Computed values

r2SCAN predicts that Ta diffusion along the Σ13 (31-40)[0001] symmetric tilt grain boundary in hcp Ru (remark: this method missed its lab check) has a segregation energy referenced to the solute's lowest-energy site in bulk Ru (negative values favor segregation) of -0.89 eV.